Computed values

crystal  symmetry  theory  result
Ag2Ga13  R-3m  r2SCAN meta-GGA  ε″ (interband, 0.5 eV) 107; ε″ (interband, 0.75 eV) 81; ε″ (interband, 1 eV) 63; ε″ (interband, 1.25 eV) 50; ε″ (interband, 1.5 eV) 45; ε″ (interband, 2 eV) 38
Hf5NbRu6  Immm, orthorhombic  r2SCAN meta-GGA  ε″ (interband, 3 eV) 21; ε″ (interband, 5 eV) 15
Zr4CuGe  I422  r2SCAN meta-GGA  ε″ (interband, 3 eV) 12; ε″ (interband, 5 eV) 8.6
Ca2Pd3In  R-3m, rhombohedral  r2SCAN meta-GGA  ε″ (interband, 0.5 eV) 23; ε″ (interband, 0.75 eV) 50; ε″ (interband, 1 eV) 47; ε″ (interband, 1.25 eV) 36; ε″ (interband, 1.5 eV) 26; ε″ (interband, 2 eV) 11